| crystal | symmetry | case | functional | remark | result |
|---|---|---|---|---|---|
| aqueous conversion of [V(C3H2O4)(H2O)4]⁺ (octahedral, triplet, ligand bound by 2 carboxyl O) to [V(C3H3O4)(OH)(H2O)3]⁺ (octahedral, triplet, ligand bound by 2 carboxyl O, protonated at carboxyl O) | - | balanced by liquid water; ligand, in any protonation state: malonate | r2SCAN-D4/SMD//B3LYP-D4 with no outer waters | not checked against measurements | standard Gibbs energy change at 25 °C 9.6 kJ/mol |
| niobium disilicide (NbSi<sub>2</sub>) | P6<sub>2</sub>22 | Ga-on-Si substitution, element-rich limits at μ<sub>i</sub> = μ<sub>i</sub>(pure element) or where a vacancy formation energy reaches zero, other compounds neglected | PBEsol on r2SCAN geometries | not checked against measurements | solution energy (Nb-rich, Ga from bulk Ga) -0.47 eV; solution energy (Si-rich, Ga from bulk Ga) 0.52 eV |
| zero-bias junction of FE Hf<sub>0.5</sub>Zr<sub>0.5</sub>O<sub>2</sub>(001) (Pca2_1) with Ti-terminated TiN(111) on both sides | - | 10 cation layers, ordered alloy, rock-salt TiN strained to match the film, abrupt interfaces, single domain, polarization referenced to cubic fluorite | PBEsol with a finer k-mesh on r2SCAN+rVV10 geometries | the same calculation in r2SCAN+rVV10 missed its lab check; includes any change in the interface's bonding | change in the electron barrier on polarization switching (pointing away from the electrode minus toward it) 0.38 eV |
| bare Ni(111) surface | - | ordered monolayer of the alkyne C12H5F17 (R-C≡CH → RCC* + ½ H2, R = 1H,1H,2H,2H-perfluorodecyl), surface density 3.21 molecules per nm², 1 in each cell | rev-vdW-DF2 | this kind of calculation missed its lab check | monolayer thickness (from the uncoated surface's top atom to the molecules', not counting H) 12.0 Å |
| a shorted capacitor of wurtzite ZnO (0001) between Mo-ended MoN(0001) electrodes | - | 8 cation planes thick, NiAs-type MoN strained to fit the film, single domain | r2SCAN+rVV10 | not checked against measurements | mean out-of-plane polar cation-anion offset in the bulk 0.63 Å |
| aqueous-phase Si–C bond cleavage by H2O in a SiF<sub>3</sub>-CH<sub>3</sub> cluster model of low-k organosilicate glass | - | A-type (associative) path, +1 explicit H2O, neat water | ωB97M-V/C-PCM//B3LYP-D4 | this method missed its lab check; a structure keeps a stray imaginary mode | Gibbs energy of the first transition state relative to the separated reactants (Si-O forms, 25 °C) 33.5 kJ/mol |
| SiCl2I adsorbed on Ni/Si-terminated NiSi(010) (axes b < a < c) | - | - | r2SCAN+rVV10//rev-vdW-DF2 | the same calculation in rev-vdW-DF2 missed its lab check | formation energy (against HCl(g), SiH4(g), HI(g) and H2(g)) -3.86 eV |
| chlorine-passivated Si(100)-2×1 surface with a single Cl on every dimer atom | - | Cl atom (in Cl2Si; bonded to Si; one of 2 alike) of reacted SiCl2 (turned into Cl3Si (with Cl from the slab, on Si)), θ = 0.85 nm⁻² | r2SCAN on r2SCAN+rVV10 geometries | other products may be lower | Bader charge of Cl (ground state) -0.72 e; Bader charge of Cl (with the core hole, counting its charge) 0.01 e; adsorbate's gain of Bader electrons with the core hole (which overstates the charge transfer) 0.50 |
| Ga<sub>2</sub>O<sub>3</sub> with an amorphous structure | - | O atom (bonded to 3 Ga at 1.84 to 1.87 Å), melt-quench model no. 8, without defects | r2SCAN with semicore states | such values missed their lab check; a learned potential made the glass | quadrupole coupling C_Q of ¹⁷O 4.02 MHz |
| Cu | Fm-3m | ordered alloy with Nb on 1 of 16 Cu sites, neutral Cu15Nb cell of symmetry Im-3m | r2SCAN | good to about 1 Å³ | volume change per Nb atom (from the pure host) 8.3 Å³ |
| gaseous Cr(CO)4(PH3) | - | name: tetracarbonyl(phosphine)chromium | B2GP-PLYP-D3(BJ)//ωB97X-D3(BJ) | not checked against measurements; the double hybrid and the other functionals disagree; this method's vertical and adiabatic electronic energies are in an impossible order, so at least one is poor | vertical ionization energy 8.47 eV |
| monoclinic ZrO2 | P21/c | interstitial Zr, net spin 0 μB at charge 0 and 1 μB at charge -1, in a metastable form at charge 0 | HISS + one-dimensional multiphonon theory with HSE06 coupling | a lower electronic state was found; one vibration describes it poorly; from an extrapolated curve; near or past the s-wave limit, so it only shows fast capture; such values missed their lab check badly, and real capture can be far faster | direct multiphonon capture cross-section at 300 K (electron capture at charge 0) 5.7e-14 cm² |